DFT results

Mo(110)-(2×1)-O (θ = 1/2, 3-fold hollow sites), surface O atom (bonded to 3 Mo, and to B of the adsorbate; 0.1 Å above the adsorbate-free surface's top heavy atom) beside intact adsorbed BF3, coverage 0.89 per nm² by r2SCAN+rVV10 -> shortest bond length O-Mo 2.08 Å, longest bond length O-Mo 2.21 Å, bond length O-B (to the adsorbate) 1.54 Å